Calculated properties

1. SrCd2Br6 in P-31m: r2SCAN, averaged at 300 K average effective mass of holes 3.08 m_0
2. ZnIn2O2Cl4 in C2/m: r2SCAN, averaged at 300 K average effective mass of holes 1.75 m_0
3. PbSn(BO3)2 in R-3: r2SCAN+rVV10, averaged at 300 K average effective mass of holes 2.06 m_0
4. BaAl2O(BO3)2 in R32: r2SCAN+rVV10, averaged at 300 K average effective mass of holes 6.92 m_0
5. CaPb(BO3)2 in R-3: a calculation of effective masses (r2SCAN on HSE06+D3's structure, without spin-orbit coupling) average effective mass of holes 2.62 m_0, electron density-of-states effective mass 1.15 m_0, electron effective mass in the lightest direction 0.74 m_0, largest principal value of the conduction-band effective mass tensor 3.66 m_0, vertical energy gap from the conduction band edge to the next band up 4.57 eV, hole DOS mass 7.75 m_0
6. PbCu2SiS4 in P3121: r2SCAN+rVV10, averaged at 300 K average effective mass of holes 1.37 m_0
7. Ga2I3 in P21/c: r2SCAN+rVV10, averaged at 300 K average effective mass of holes 1.24 m_0
8. cubic perovskite PZO: r2SCAN+rVV10, averaged at 300 K average effective mass of holes 1.61 m_0
9. MgGa2GeO6 in R3: r2SCAN+rVV10, averaged at 300 K average effective mass of holes 2.65 m_0
10. InAlF6 in R-3: r2SCAN+rVV10, averaged at 300 K average effective mass of holes 6.41 m_0
11. LiBiF6 (lithium hexafluorobismuthate) in R-3: r2SCAN+rVV10, averaged at 300 K average effective mass of holes 8.89 m_0
12. TlPbPO4 in Pnma: r2SCAN, averaged at 300 K average effective mass of holes 1.93 m_0
13. Be3Ga7AlI16 in P1: r2SCAN+rVV10, averaged at 300 K average effective mass of holes 1.94 m_0
14. InSnF3 in R-3: r2SCAN, averaged at 300 K average effective mass of holes 0.82 m_0
15. TlSbF8 in P-1: r2SCAN, averaged at 300 K average effective mass of holes 11.95 m_0
16. TlAlF6 in P4_2/m: r2SCAN+rVV10, averaged at 300 K average effective mass of holes 3.71 m_0
17. Rb2CdF4 in I4/mmm: r2SCAN, averaged at 300 K average effective mass of holes 1.63 m_0